Calculated properties

compound; symmetry; case; theory; remark; result
Y2Sc4InN7; R-3m; neutral Y vacancy, 42-atom cell, from the pure elements; LDA; doubtful: it includes the strain energy of another functional's geometry; formation energy 8.86 eV
Sc2Cu2Sn; P4/mbm; (100) surface, 7.1 Å film; HSE06; doubtful: it includes the strain energy of another functional's geometry; surface energy 1.42 J/m2
SnGeS2Se2; Cm; sheet, 2 layers; rev-vdW-DF2; doubtful; ionization potential 5.86 eV
PtCoSi; F-43m, No. 216; neutral cobalt-site vacancy, 24-atom host supercell; LDA; -; density of states within about 0.4 eV of the Fermi level 0.576 states/eV per atom